First-principles data

| compound | space group | system | functional | remark | result |
|---|---|---|---|---|---|
| Y<sub>3</sub>SbTe<sub>2</sub> | #71 | (011) face, half a plane of Te termination above Y and Te and, on the other side, half a plane of Te termination above Y and Sb | r²SCAN+rVV10 | - | average surface formation energy 0.93 J/m²; mean direction-averaged surface stress (tensile positive) 1.0 N/m |
| La<sub>2</sub>CuGe<sub>6</sub> | #38 | (001) face, 2 Ge termination above 2 Ge and Cu and, on the other side, La termination above Ge, Ge, La and Cu | DFT-r2SCAN | - | average surface formation energy 1.09 J/m²; mean direction-averaged surface stress (tensile positive) 0.7 N/m |
| Mg6MnS8 | Fm-3m | (100) surface, ending in Mg2MnS4 over S and, on the other side, ending in S over Mg4S2 | DFT-r2SCAN | - | average surface formation energy 0.49 J/m²; unoccupied surface-state position below the conduction band edge 0.26 eV; mean direction-averaged surface stress (tensile positive) 1.3 N/m |
| CuGePS | #160 | (10-11) face, half a plane of S termination above Cu and, on the other side, half a plane of S termination above Ge | DFT-r2SCAN | - | average surface formation energy 0.91 J/m²; mean direction-averaged surface stress (tensile positive) 2.1 N/m |
| PrPdZn | #189 | (0001) face, Pd<sub>2</sub>Zn<sub>3</sub> termination above Pr<sub>3</sub>Pd and, on the other side, Pr<sub>3</sub>Pd termination above Pd<sub>2</sub>Zn<sub>3</sub> | DFT-r2SCAN | - | average surface formation energy 1.19 J/m²; mean direction-averaged surface stress (tensile positive) 0.7 N/m |
| Zr<sub>6</sub>CO | #155 | (10-11) face, Zr termination above C, Zr, Zr and Zr and, on the other side, Zr termination above O | DFT-r2SCAN | - | average surface formation energy 1.95 J/m²; mean direction-averaged surface stress (tensile positive) 1.8 N/m |
| Ti<sub>3</sub>Sn<sub>5</sub>S<sub>12</sub> | #6 | (001) face, S termination above Sn and, on the other side, S termination above Sn and S | r²SCAN+rVV10 | - | average surface formation energy 0.27 J/m²; mean direction-averaged surface stress (tensile positive) 0.2 N/m |
| Ag3Sb4F24 | I-43d | (100) surface, ending in 2 F (out of Sb2F4) over 2 F, Ag, 2 F, Sb2F2 (out of Sb2F4) and 4 F and, on the other side, ending in 2 F (out of Sb2F4) over 2 F, 2 F, Sb2F2 (out of Sb2F4) and 4 F | DFT-r2SCAN | The work function lies outside the usual range, so it may be wrong | average surface formation energy 0.19 J/m²; mean direction-averaged surface stress (tensile positive) 0.3 N/m |
| BaGa2H2 | P-3m1 | (10-11) surface, ending in Ga over Ba and, on the other side, ending in H over H | DFT-r2SCAN | - | average surface formation energy 0.78 J/m²; mean direction-averaged surface stress (tensile positive) 0.8 N/m |
| CaPd2F11 | I4/mcm | (101) surface, ending in F over F and F and, on the other side, ending in F over F | DFT-r2SCAN | The work function lies outside the usual range, so it may be wrong | average surface formation energy 0.21 J/m²; mean direction-averaged surface stress (tensile positive) 0.3 N/m |
| Mn<sub>5</sub>Si | #65 | (110) face, half a plane of Mn termination above Mn, Mn and Si | DFT-r2SCAN | - | average surface formation energy 1.92 J/m²; mean direction-averaged surface stress (tensile positive) 0.8 N/m |
| trigonal V<sub>6</sub>C<sub>5</sub> | - | (10-10) face, V<sub>2</sub>C<sub>3</sub> (out of V<sub>4</sub>C<sub>4</sub>) termination above 2 V and, on the other side, V<sub>2</sub>C (out of V<sub>4</sub>C<sub>4</sub>) termination above V<sub>2</sub>C<sub>5</sub> | DFT-r2SCAN | - | average surface formation energy 3.28 J/m²; mean direction-averaged surface stress (tensile positive) 1.4 N/m |
| LaMnIrSi2 | I-4m2 | (001) surface, ending in La over Si and, on the other side, ending in Si over MnIr | DFT-r2SCAN | - | average surface formation energy 1.61 J/m²; mean direction-averaged surface stress (tensile positive) 1.1 N/m |
| Sc<sub>4</sub>O<sub>5</sub> | #87 | (110) face, O termination above Sc and O and, on the other side, Sc termination above O and Sc | DFT-r2SCAN | - | average surface formation energy 1.43 J/m²; mean direction-averaged surface stress (tensile positive) 1.2 N/m |
| In2SbAs | P-4m2 | (100) surface, ending in InSb over InAs and, on the other side, ending in InAs over InSb | r²SCAN+rVV10 | - | average surface formation energy 0.59 J/m²; mean direction-averaged surface stress (tensile positive) 0.4 N/m |
| Sr4Ca3Mg | P4/mmm | (101) surface, ending in Ca over Sr and Mg and, on the other side, ending in Sr over Ca and Sr | DFT-r2SCAN | - | average surface formation energy 0.51 J/m²; mean direction-averaged surface stress (tensile positive) 0.3 N/m |
| La<sub>6</sub>Ti<sub>3</sub>O<sub>5</sub>Se<sub>9</sub> | #12 | (100) face, Se termination above Se and La and, on the other side, LaSe<sub>2</sub> termination above La | DFT-r2SCAN | - | average surface formation energy 0.76 J/m²; mean direction-averaged surface stress (tensile positive) 0.1 N/m |
| Cu<sub>2</sub>MgSiSe<sub>2</sub>S<sub>2</sub> | #42 | (112) face, MgSiSeS termination above Cu<sub>2</sub>SeS and, on the other side, Cu<sub>2</sub>SeS termination above MgSiSeS | DFT-r2SCAN | - | average surface formation energy 0.55 J/m²; filled surface-state level above E<sub>v</sub> 0.24 eV; unoccupied surface-state position below the conduction band edge 0.77 eV; mean direction-averaged surface stress (tensile positive) 0.5 N/m |
| calcium nitride fluoride (Ca<sub>2</sub>NF) | #227 | (311) face, 2 Ca (out of 3 Ca) termination above NF<sub>3</sub>, 3 Ca and Ca and, on the other side, Ca (out of 3 Ca) termination above Ca | DFT-r2SCAN | - | average surface formation energy 1.16 J/m²; mean direction-averaged surface stress (tensile positive) 0.0 N/m |
| HfSe | #187 | (10-10) face, Hf termination above Se and, on the other side, Se termination above Hf | DFT-r2SCAN | - | average surface formation energy 1.57 J/m²; mean direction-averaged surface stress (tensile positive) 2.2 N/m |
| TmMn<sub>12</sub> | #119 | (110) face, 2 Mn termination above 2 Mn and 2 Mn and, on the other side, TmMn<sub>2</sub> termination above 2 Mn | DFT-r2SCAN | - | average surface formation energy 1.74 J/m²; mean direction-averaged surface stress (tensile positive) 0.8 N/m |
| TiTa<sub>3</sub>C<sub>4</sub> | #221 | (100) face, Ta<sub>2</sub>C<sub>2</sub> termination above TiTaC<sub>2</sub> and, on the other side, TiTaC<sub>2</sub> termination above Ta<sub>2</sub>C<sub>2</sub> | DFT-r2SCAN | - | average surface formation energy 1.69 J/m²; mean direction-averaged surface stress (tensile positive) 4.2 N/m |
| Ba<sub>2</sub>BiCoO<sub>6</sub> | #139 | (110) face, Ba<sub>2</sub>O<sub>2</sub> termination above BiCoO<sub>4</sub> and, on the other side, BiCoO<sub>4</sub> termination above Ba<sub>2</sub>O<sub>2</sub> | DFT-r2SCAN | - | average surface formation energy 0.77 J/m²; mean direction-averaged surface stress (tensile positive) 0.4 N/m |
| Cu4Ga3AlSe8 | P1 | (112) surface, ending in Cu2Ga2Se4 over Cu2GaAlSe4 and, on the other side, ending in Cu2GaAlSe4 over Cu2Ga2Se4 | DFT-r2SCAN | - | average surface formation energy 0.44 J/m²; mean direction-averaged surface stress (tensile positive) 0.6 N/m |